Computed values

H interstitial near the interface of SiO₂ and Si₀.₇₅Ge₀.₂₅(001) strained to Si, depth of 0.9 Å in amorphous SiO₂ from interface 2, 1 O neighbor(s) in charge state +1, 1 Si neighbor(s) in charge state -1 | r²SCAN (remark: one site in one model; shallow levels aren't counted; its rebonding leaves an atom further out short of a bond; a lower state of another sort isn't counted) | most stable defect charge state with the Fermi energy at the valence-band maximum of Si₀.₇₅Ge₀.₂₅ 1 e | lowest-energy charge state with the Fermi level at the Si₀.₇₅Ge₀.₂₅ CBM -1 e